DFT results

| crystal | symmetry | functional | result |
|---|---|---|---|
| PbBi2TiO6 | R3 | HSE06 | calculated band gap 3.2 eV |
| GaFe2Ti3 | P4/mmm, No. 123 | vdW-DF-cx | enthalpy of formation -0.5 eV per atom |
| Al2Ga2S2Te3Se | P1, No. 1 | r²SCAN | effective mass of electrons 0.49 m₀ |
| AlGa2In2P5 | Imm2, No. 44 | HSE06 | calculated band gap 2.3 eV |